DFT results

Crystal & Symmetry & Theory & Result \\
\hline
rock-salt LaSe & - & r²SCAN+rVV10 & mean linear thermal expansion coefficient at 300 K within the full quasi-harmonic approximation (r2SCAN) 10.7 ppm/°C; r²SCAN percentage of the remaining modes' thermal expansion offset at 300 K by modes that stiffen with increasing volume 1 % \\
PdPb₂ & I4/mcm, no. 140 & r²SCAN, for the best-conducting or the mean polarisation & energy ħω_pl of the lowest plasma resonance (highest-conductivity or mean polarisation) 11.76 eV \\